Computed values

HfTi2N3 [I4/mmm, tetragonal], substitutional Mo impurity at the Hf site (Mo_Hf), 1 out of 5
functional: DFT (PBEsol)
density of states within about 0.4 eV of the Fermi level: 0.391 states/eV per atom

ZrSnSTe2Se, ultrathin sheet
functional: DFT-LDA
density of states within about 0.4 eV of the Fermi level: 0.261 states/eV per atom
energy of mixing from ZrSnSSe3 and ZrSnSTe3 as such sheets: 18.22 meV/atom